{"compound": "regular As-As bond near the Al2O3/As-terminated GaAs(001) interface", "system": "1.5 Å into the GaAs from interface 2, the lower As-terminated (001) face of GaAs against Al2O3, total charge 0, reaction: As-As + H2O → As-OH + H-As", "method": "r²SCAN", "remark": "one path at one site in one model; may include a change elsewhere in the stack; more than one step, with one saddle converged; not checked against measurements", "energy of the transition state relative to the neutral site alone and H2O in the gas [eV]": 1.31}
{"compound": "normal near-interface Si-O bond in the o-HfO2(100) on a-SiO2 system", "system": "0.6 Å into the amorphous SiO2 from interface 1, total charge 0, reaction: among the atoms of Si-O + H2O, a step that breaks Hf-O, Hf-O and O-H and forms Hf-O and O-H", "method": "r²SCAN", "remark": "one path at one site in one model; a more direct path may be much lower; not checked against measurements", "energy of the transition state relative to the neutral site alone and H2O in the gas [eV]": 0.79}